Calculated properties

With r2SCAN meta-GGA, we obtain for YAlCO [P6₃mc] (remark: signs depend on the cell's orientation) a piezoelectric stress coefficient (e15) of -0.19 C/m², a piezoelectric stress coefficient (e31) of -0.49 C/m² and a piezoelectric stress coefficient (e33) of 1.98 C/m². With r²SCAN+rVV10 and r²SCAN, we obtain for cristobalite-like GeSe₂ [I4̄2d] (remark: signs depend on the cell's orientation) a piezoelectric stress coefficient (e14) of -0.05 C/m² and a piezoelectric stress coefficient (e36) of 0.12 C/m². With r²SCAN+rVV10 and r²SCAN, we obtain for ordered Mg₀.₅Cd₀.₅Te₀.₅Se₀.₅ [R3m] (remark: signs depend on the cell's orientation) a piezoelectric stress coefficient (e15) of 0.04 C/m², a piezoelectric stress coefficient (e22) of 0.13 C/m², a piezoelectric stress coefficient (e31) of 0.09 C/m² and a piezoelectric stress coefficient (e33) of -0.25 C/m². Calculations on Mg₂VN₃ [Cmc2₁] with r2SCAN meta-GGA (remark: signs depend on the cell's orientation) yield a piezoelectric stress coefficient (e15) of 0.18 C/m², a piezoelectric stress coefficient (e24) of 0.13 C/m², a piezoelectric stress coefficient (e31) of 0.63 C/m², a piezoelectric stress coefficient (e32) of 0.53 C/m² and a piezoelectric stress coefficient (e33) of -1.72 C/m². Calculations on Sr2GeSe2S2 [Ama2] with r²SCAN+rVV10 and r²SCAN (remark: signs depend on the cell's orientation) yield a piezoelectric stress coefficient (e15) of -0.53 C/m², a piezoelectric stress coefficient (e24) of -0.04 C/m², a piezoelectric stress coefficient (e31) of -0.38 C/m², a piezoelectric stress coefficient (e32) of -0.12 C/m² and a piezoelectric stress coefficient (e33) of 0.25 C/m². With r2SCAN meta-GGA, we obtain for HfNiGe [F4̄3m] (remark: signs depend on the cell's orientation) a piezoelectric stress coefficient (e14) of 0.53 C/m². With r²SCAN+rVV10 and r²SCAN, we obtain for BSeF [R3m] (remark: signs depend on the cell's orientation) a piezoelectric stress coefficient (e15) of -0.11 C/m², a piezoelectric stress coefficient (e22) of -0.43 C/m², a piezoelectric stress coefficient (e31) of -0.20 C/m² and a piezoelectric stress coefficient (e33) of -0.32 C/m². Calculations on ZrAsO₄ [Cm] with r2SCAN meta-GGA (remark: signs depend on the cell's orientation) yield a piezoelectric stress coefficient (e11) of -0.04 C/m², a piezoelectric stress coefficient (e12) of 0.29 C/m², a piezoelectric stress coefficient (e13) of 0.28 C/m², a piezoelectric stress coefficient (e15) of -0.20 C/m², a piezoelectric stress coefficient (e24) of 0.00 C/m² and a piezoelectric stress coefficient (e26) of 0.02 C/m². With r2SCAN meta-GGA, we obtain for GaAl2P3 [Cc] (remark: signs depend on the cell's orientation) a piezoelectric stress coefficient (e31) of -0.03 C/m², a piezoelectric stress coefficient (e32) of -0.02 C/m², a piezoelectric stress coefficient (e33) of 0.05 C/m² and a piezoelectric stress coefficient (e35) of 0.00 C/m². Calculations on ordered Sr₀.₅Ca₀.₅TiGeO₅ [P2₁] with r2SCAN meta-GGA (remark: signs depend on the cell's orientation) yield a piezoelectric stress coefficient (e14) of 0.41 C/m², a piezoelectric stress coefficient (e16) of -0.23 C/m², a piezoelectric stress coefficient (e21) of -0.05 C/m², a piezoelectric stress coefficient (e22) of 0.04 C/m², a piezoelectric stress coefficient (e23) of -0.12 C/m² and a piezoelectric stress coefficient (e25) of 0.02 C/m². Calculations on GeAsP [C2] with r²SCAN+rVV10 and r²SCAN (remark: signs depend on the cell's orientation) yield a piezoelectric stress coefficient (e34) of 0.01 C/m² and a piezoelectric stress coefficient (e36) of -0.01 C/m². Calculations on gamma-P₃N₅ [Imm2] with r2SCAN meta-GGA (remark: signs depend on the cell's orientation) yield a piezoelectric stress coefficient (e15) of 0.10 C/m², a piezoelectric stress coefficient (e24) of 0.61 C/m², a piezoelectric stress coefficient (e31) of 0.59 C/m², a piezoelectric stress coefficient (e32) of 0.49 C/m² and a piezoelectric stress coefficient (e33) of 0.39 C/m². Calculations on monoclinic Ga₂S₃ with r2SCAN meta-GGA (remark: signs depend on the cell's orientation) yield a piezoelectric stress coefficient (e11) of 0.16 C/m², a piezoelectric stress coefficient (e12) of 0.07 C/m², a piezoelectric stress coefficient (e13) of -0.09 C/m², a piezoelectric stress coefficient (e15) of 0.09 C/m², a piezoelectric stress coefficient (e24) of 0.13 C/m² and a piezoelectric stress coefficient (e26) of 0.02 C/m². With r²SCAN and HSE06, we obtain for CuS₃O₉ [Cc] (remark: signs depend on the cell's orientation) a piezoelectric stress coefficient (e11) of -0.04 C/m², a piezoelectric stress coefficient (e12) of 0.03 C/m², a piezoelectric stress coefficient (e13) of 0.06 C/m², a piezoelectric stress coefficient (e15) of -0.17 C/m², a piezoelectric stress coefficient (e24) of 0.04 C/m² and a piezoelectric stress coefficient (e26) of 0.06 C/m². Calculations on BiGaO3 [Pmc21] with r2SCAN meta-GGA (remark: signs depend on the cell's orientation) yield a piezoelectric stress coefficient (e15) of 4.93 C/m², a piezoelectric stress coefficient (e24) of 1.28 C/m², a piezoelectric stress coefficient (e31) of 0.74 C/m², a piezoelectric stress coefficient (e32) of 0.99 C/m² and a piezoelectric stress coefficient (e33) of 2.37 C/m². With PBEsol+U, we obtain for CrSnRuO₆ [P4₂nm] (remark: signs depend on the cell's orientation) a piezoelectric stress coefficient (e15) of 0.23 C/m², a piezoelectric stress coefficient (e31) of 0.32 C/m² and a piezoelectric stress coefficient (e33) of 0.06 C/m².